First-principles data

Q: What does r²SCAN give for the (111) surface of OsGe (space group P213) (remark: may be polar)?
A: The γ_surf is 1.89 J/m^2.

Q: What does r2SCAN+rVV10 give for the (001) Cu2CdGeTeSe3 surface (space group #8)?
A: The γ_surf is 0.44 J/m^2.

Q: What does r²SCAN give for the (110) CsBaBiTeO6 surface (space group #216)?
A: The γ_surf is 0.64 J/m^2.

Q: What does r²SCAN give for the (10-11) ordered Hf0.5Zr0.5Ni3 surface (space group #194) (without spin polarization)?
A: The γ_surf is 2.44 J/m^2.